## Td-tungsten(IV) selenide (Pmn2_1, orthorhombic)
r2SCAN+D3(BJ)-ATM results
relative energy vs. the 2H polytype: 92.35 meV per atom

## molybdenum(IV) telluride (MoTe2) (P-6m2, hexagonal)
hybrid DFT (HSE06) results
remark: doubtful: it includes the strain energy of another functional's geometry
relative energy vs. the 2H polytype: 2.32 meV per atom